First-principles data

| compound | case | theory | result |
|---|---|---|---|
| clean Cu(111) surface | reaction HfCl4 → HfCl3* + Cl* at a full inhibitor layer of butyl(dimethylamino)dimethylsilane (bound by SiMe2(nBu)(NMe2) → SiC8H20N* + ½ H2; 1.3 per nm²), less one molecule per cell,, lateral cell area: 1.48 nm² | r2SCAN+rVV10 | reacting Hf-Cl distance at the transition state 3.25 Å; reacting Cl-Cu distance at the transition state 2.40 Å |
| bare W(110) | reaction HfCl4 → HfCl3* + Cl* at a full inhibitor layer of (dimethylamino)trimethylsilane (bound by SiMe3(NMe2) → SiC5H14N* + ½ H2; 2.0 per nm²), less one molecule per cell,, 1.48 nm² cell | r2SCAN+rVV10 | reacting Hf-Cl distance at the transition state 3.10 Å; reacting Cl-W distance at the transition state 2.62 Å |